Computed values

Calculations on cubic LaFeO3 (Pm-3m) with v2-sregTM yield a magnetic moment of 0.66 μB per atom. Experiment gives LaFeO3 (orthorhombic perovskite, Pnma) a saturation moment per atom of 0.0088 μB (single crystal, in a saturating field, weak ferromagnetic moment of canted antiferromagnet, bulk).
Calculations on Sr3GaO (Pm-3m, no. 221) with optB88-vdW yield a formation energy of -1.42 eV per atom.
Calculations on SrYAgSe3 (Cmcm, no. 63) with WC (remark: doubtful: it includes the strain energy of another functional's geometry) yield a formation energy of -1.53 eV per atom.
Calculations on MgSi (Pnma) with vdW-DF-cx yield a density of states within about 0.4 eV of the Fermi level of 0.294 states/eV per atom.
Calculations on WSTe (P-6m2, no. 187) with rVV10 (remark: without LO-TO splitting) yield a highest zone-center phonon of 384 cm⁻¹.
Calculations on Ba2AuCu2 (R-3m, no. 166) with r2SCAN yield a Drude plasma energy (mean over directions) of 2.923 eV, a Drude plasma energy (in the basal plane) of 3.323 eV, a Drude plasma energy (along c) of 1.883 eV, a resistivity times mean free path, ρλ (mean over directions) of 26.16 10⁻¹⁶ Ω m², a resistivity times mean free path, ρλ (in the basal plane) of 21.74 10⁻¹⁶ Ω m² and a resistivity times mean free path, ρλ (along c) of 44.12 10⁻¹⁶ Ω m².
Calculations on YZn2Ge (P4/mmm, no. 123) with r2SCAN yield a density of states within about 0.2 eV of the Fermi level of 0.264 states/eV per atom and a mean Fermi velocity of 9.694 10⁵ m/s.
Calculations on Ta5MoSi2 (P-4m2, no. 115) with optB86b-vdW yield a density of states within about 0.2 eV of the Fermi level of 0.886 states/eV per atom.